Simulation summary

[ωB97M-V without VV10//ωB97X-D3(BJ)] gaseous P(NHMe)3, name: tris(methylamino)phosphine (remark: not checked against measurements): orientationally averaged static electronic polarizability = 13.8 Å³
[ωB97M-V without VV10//ωB97X-D3(BJ)] gaseous AsMe2(tBu), name: (tert-butyl)dimethylarsine (remark: not checked against measurements): orientationally averaged static electronic polarizability = 16.3 Å³